Computed values

Crystal  Space group  Case  Theory  Remark  Result
alpha-cristobalite GeO2  P41212  (001) surface, 7.2 Å film  r2SCAN+D3(BJ)  doubtful: it includes the strain energy of another functional's geometry  γ_surf 1.8 J m-2
SrAsH  R3m  neutral O interstitial, relative to the pure elements, supercell of 48 atoms  r2SCAN+D3(BJ)-ATM  -  energy of formation -2.3 eV